Crystal  Symmetry  Case  Method  Remark  Result  experiment
L12 NbRh₃  -  at 600 K  r2SCAN meta-GGA  metallic, and in good metals electrons carry most of the heat; by r2SCAN, their part is 86 W/(m K) at 300 K; the lattice part leaves out scattering by electrons, so may be too high  lattice thermal conductivity (k_L) 14 W/mK; phonon thermal conductivity of the isotopically pure crystal 14 W/mK; phonon thermal conductivity κ_ph in grains of size 100 nm 11 W/mK; phonon thermal diffusivity D_ph 4.9 mm²/s; heat capacity at constant volume (C_v) 2.82 MJ/(m³ K); heat-capacity-weighted mean anharmonic linewidth relative to frequency (%) 0.72  -
Y₃GaO₆  Cmc2₁  at 600 K  r2SCAN meta-GGA  -  phononic part of the thermal conductivity for heat flow along the crystallographic a axis 3.0 W/mK; lattice thermal conductivity κ_l in the b direction 2.4 W/mK; κ_ph ∥ c 3.7 W/mK  -
kilchoanite (Ca₃Si₂O₇)  -  at 600 K  r2SCAN meta-GGA  -  lattice thermal conductivity (k_L) 1.6 W/mK; phonon thermal conductivity of the isotopically pure crystal 1.6 W/mK; phonon thermal conductivity κ_ph in grains of size 100 nm 1.5 W/mK; phonon thermal diffusivity D_ph 0.57 mm²/s; heat capacity at constant volume (C_v) 2.78 MJ/(m³ K); heat-capacity-weighted mean anharmonic linewidth relative to frequency (%) 4.4  -
beta-Ga₂Se₃  -  at 300 K  r2SCAN meta-GGA  -  lattice thermal conductivity (k_L) 5.3 W/mK; phonon thermal conductivity of the isotopically pure crystal 5.4 W/mK; phonon thermal conductivity κ_ph in grains of size 100 nm 2.9 W/mK; phonon thermal diffusivity D_ph 3.4 mm²/s; heat capacity at constant volume (C_v) 1.55 MJ/(m³ K); heat-capacity-weighted mean anharmonic linewidth relative to frequency (%) 0.97  Ga2Se3 (defect zinc blende, F-43m): thermal conductivity 0.51 W/(m K) (lattice part)
SrAl₄O₇  C2/c  at 600 K  r2SCAN meta-GGA  -  phononic part of the thermal conductivity for heat flow along the crystallographic a axis 3.9 W/mK; lattice thermal conductivity κ_l in the b direction 3.8 W/mK; κ_ph ∥ c 5.8 W/mK  -
epsilon-Fe2N-type W₂C  -  at 600 K  r2SCAN meta-GGA  metallic, and in good metals electrons carry most of the heat; by r2SCAN, their part is 16 W/(m K) at 300 K; the lattice part leaves out scattering by electrons, so may be too high  lattice thermal conductivity (k_L) 6.2 W/mK; phonon thermal conductivity of the isotopically pure crystal 6.4 W/mK; phonon thermal conductivity κ_ph in grains of size 100 nm 4.7 W/mK; phonon thermal diffusivity D_ph 2.0 mm²/s; heat capacity at constant volume (C_v) 3.09 MJ/(m³ K); heat-capacity-weighted mean anharmonic linewidth relative to frequency (%) 0.81  -
ordered Mg₀.₂₅Hg₀.₅Cd₀.₂₅Se  I4̄2m  at 300 K  r2SCAN+rVV10  -  lattice thermal conductivity (k_L) 0.57 W/mK; phonon thermal conductivity of the isotopically pure crystal 0.58 W/mK; phonon thermal conductivity κ_ph in grains of size 100 nm 0.51 W/mK; phonon thermal diffusivity D_ph 0.41 mm²/s; heat capacity at constant volume (C_v) 1.41 MJ/(m³ K); heat-capacity-weighted mean anharmonic linewidth relative to frequency (%) 7.1  -
Ca₅In₂P₆  Pbam  at 600 K  r2SCAN meta-GGA  -  lattice thermal conductivity (k_L) 1.5 W/mK; phonon thermal conductivity of the isotopically pure crystal 1.5 W/mK; phonon thermal conductivity κ_ph in grains of size 100 nm 1.2 W/mK; phonon thermal diffusivity D_ph 0.87 mm²/s; heat capacity at constant volume (C_v) 1.73 MJ/(m³ K); heat-capacity-weighted mean anharmonic linewidth relative to frequency (%) 4.1  -
La₂ScInO₆  P2₁/c  at 300 K  r2SCAN meta-GGA  -  lattice thermal conductivity (k_L) 4.1 W/mK; phonon thermal conductivity of the isotopically pure crystal 4.1 W/mK; phonon thermal conductivity κ_ph in grains of size 100 nm 2.7 W/mK; phonon thermal diffusivity D_ph 1.6 mm²/s; heat capacity at constant volume (C_v) 2.49 MJ/(m³ K); heat-capacity-weighted mean anharmonic linewidth relative to frequency (%) 2.7  -
YSc2N3  P-3m1  at 600 K  r2SCAN meta-GGA  -  phononic part of the thermal conductivity for heat flow along the crystallographic a axis 7.7 W/mK; lattice thermal conductivity κ_l in the b direction 7.7 W/mK; κ_ph ∥ c 7.1 W/mK  -
PdSeO₃  C2/m  at 600 K  r2SCAN+rVV10  -  lattice thermal conductivity (k_L) 2.1 W/mK; phonon thermal conductivity of the isotopically pure crystal 2.1 W/mK; phonon thermal conductivity κ_ph in grains of size 100 nm 1.8 W/mK; phonon thermal diffusivity D_ph 0.79 mm²/s; heat capacity at constant volume (C_v) 2.62 MJ/(m³ K); heat-capacity-weighted mean anharmonic linewidth relative to frequency (%) 5.1  -
CaZn3O4  Cm  at 300 K  r2SCAN meta-GGA  -  phononic part of the thermal conductivity for heat flow along the crystallographic a axis 9.8 W/mK; lattice thermal conductivity κ_l in the b direction 13 W/mK; κ_ph ∥ c 7.8 W/mK  -
V₂O₃F  Cmcm  at 300 K  r2SCAN+U  -  phononic part of the thermal conductivity for heat flow along the crystallographic a axis 20 W/mK; lattice thermal conductivity κ_l in the b direction 15 W/mK; κ_ph ∥ c 27 W/mK  -
K2ThTeO6  Fm-3m  at 300 K  r2SCAN meta-GGA  -  lattice thermal conductivity (k_L) 6.2 W/mK; phonon thermal conductivity of the isotopically pure crystal 6.2 W/mK; phonon thermal conductivity κ_ph in grains of size 100 nm 4.8 W/mK; phonon thermal diffusivity D_ph 2.8 mm²/s; heat capacity at constant volume (C_v) 2.25 MJ/(m³ K); heat-capacity-weighted mean anharmonic linewidth relative to frequency (%) 1.7  -
ordered CuIn₀.₅Al₀.₅Se₂  I4̄2m  at 300 K  r2SCAN meta-GGA  -  phononic part of the thermal conductivity for heat flow along the crystallographic a axis 5.8 W/mK; lattice thermal conductivity κ_l in the b direction 5.8 W/mK; κ_ph ∥ c 5.4 W/mK  -
Ba₃ZnNb₂O₉  P3̄m1  at 600 K  r2SCAN meta-GGA  -  phononic part of the thermal conductivity for heat flow along the crystallographic a axis 2.3 W/mK; lattice thermal conductivity κ_l in the b direction 2.3 W/mK; κ_ph ∥ c 2.0 W/mK  -